Computed values

Formula	System	Theory	Remark	Fermi-level-referenced Al 2p binding energy (calibrated with one measured line) [eV]
amorphous Al2O3 between Mo(110) electrodes with 6.2 more O per nm²	Al atom (bonded to 5 O at 1.81 to 1.94 Å; bonded to the added O; 2.6 Å into the amorphous Al2O3 from the electrode's outer plane) at interstitial O (1.1 Å outside the electrode's outer plane) in a stack	LAK ΔSCF on r²SCAN geometries	atoms' shifts narrowly missed their lab check; one small model of the interface; the stack has a lower, rebuilt form; the oxide's binding energies are probably too high	75.16